DFT results

At the DFT (r2SCAN) level, Si on P's site at the Ga core of the Lomer edge dislocation in gallium phosphide (GaP) (space group F-43m) (Burgers vector 1/2⟨110⟩, line along ⟨110⟩, glide plane (001), core structure: 5/7 ring, one defect per 15.4 Å of line) (remark: the crystal between the cell's cores is strongly sheared) shows a d_min(Si–X) in bulk, X = any neighboring atom, charge state -1 of 2.35 angstrom and a Löwdin atomic charge on Si in the bulk (q = -1) of -0.08 e.